Calculated properties

At the r2SCAN, of the electrons alone, at long wavelengths level, Cd₃Sc₂Ge₃O₁₂ garnet shows a refractive index of 1.994 and a birefringence of 0.000. When it is measured, the refractive index is 1.974 (at 589 nm).
According to r2SCAN, of the electrons alone, LiBe₃GaS₅ [#1] has a refractive index of 2.221 and a birefringence of 0.034.
At the r2SCAN, of the electrons alone, at long wavelengths level, Na₁₁Li(PO₄)₄ [#114] shows a refractive index of 1.516 and a birefringence of 0.005.
According to r2SCAN, of the electrons alone, at long wavelengths, beta-plumbous oxide has a refractive index of 2.393 and a birefringence of 0.211. As measured, PbO (Pbcm) has a refractive index of 2.51 (massicot, at 589 nm) and a size of the birefringence of 0.2 (massicot, at 671 nm, greatest minus least index, Li light).
At the r2SCAN, of the electrons alone, at long wavelengths level, NaCaTi₂SiO₆(PO₄) [#5] shows a refractive index of 1.994 and a birefringence of 0.278.
According to r2SCAN, of the electrons alone, at long wavelengths, Hf₃GeO₈ [#121] has a refractive index of 2.126 and a birefringence of 0.078.
At the r2SCAN, of the electrons alone, at long wavelengths level, Li₂SiS₃ [#36] shows a refractive index of 2.014 and a birefringence of 0.092.
According to r2SCAN, of the electrons alone, at long wavelengths, GaBr₂O₄(ClO₂) [#4] has a refractive index of 1.772 and a birefringence of 0.139.
According to r2SCAN, of the electrons alone, at long wavelengths, witherite (barium carbonate) [#62] has a refractive index of 1.641 and a birefringence of 0.152. When it is measured, the refractive index is 1.62 (aragonite type, average over the principal directions) and the size of the birefringence is 0.148 (witherite, single crystal, at 589 nm).
At the r2SCAN, of the electrons alone, at long wavelengths level, double perovskite Pb₂MgTeO₆ [#148] shows a refractive index of 2.251 and a birefringence of 0.009.
At the r2SCAN, of the electrons alone, at long wavelengths level, Li₃H₂F [#36] shows a refractive index of 1.599 and a birefringence of 0.086.
According to r2SCAN, of the electrons alone, at long wavelengths, Na₃LuF₆ [#146] has a refractive index of 1.385 and a birefringence of 0.005.
According to r2SCAN, of the electrons alone, at long wavelengths, TlPaO4 [R-3m] has a refractive index of 2.536 and a birefringence of 0.098.
According to r2SCAN, of the electrons alone, at long wavelengths, Cs₂BiReO₆ [#225] has a refractive index of 2.448 and a birefringence of 0.000.
According to r2SCAN, of the electrons alone, at long wavelengths, Na₃ScBr₆ [#163] has a refractive index of 1.725 and a birefringence of 0.022.
According to r2SCAN, of the electrons alone, at long wavelengths, anti-Ruddlesden-Popper Ca₄Sb₂O [#139] has a refractive index of 2.772 and a birefringence of 0.102.
At the r2SCAN, of the electrons alone, at long wavelengths level, MgTiO(PO4)F [P212121] shows a refractive index of 1.897 and a birefringence of 0.163.
At the r2SCAN, of the electrons alone, at long wavelengths level, LiAlF4 [C2/m] shows a refractive index of 1.255 and a birefringence of 0.016.
At the r2SCAN, of the electrons alone, at long wavelengths level, Na₂Ba₂UO₂S₄ [#2] shows a refractive index of 2.170 and a birefringence of 0.306.
At the r2SCAN, of the electrons alone, at long wavelengths level, NaSr3BiO6 [R-3c] shows a refractive index of 1.921 and a birefringence of 0.036.
According to PBEsol, of the electrons alone, at long wavelengths, layered perovskite neodymium dititanate has a refractive index of 2.366 and a birefringence of 0.115.
At the r2SCAN, of the electrons alone, at long wavelengths level, WO3 [P212121] shows a refractive index of 2.101 and a birefringence of 0.002. Experiment gives WO3 (P21/c) a refractive index of 2.5 (single crystal, 298 K, mean of principal indices, modified Chaulnes method) and a size of the birefringence of 0.42 (single crystal, 298 K, maximum birefringence, modified Chaulnes method).
At the r2SCAN, of the electrons alone, at long wavelengths level, CdZn(SeCN)₄ (zinc cadmium selenocyanate) [#82] shows a refractive index of 1.847 and a birefringence of 0.073.
According to r2SCAN, of the electrons alone, at long wavelengths, NaAgBr₂ [#59] has a refractive index of 1.783 and a birefringence of 0.118.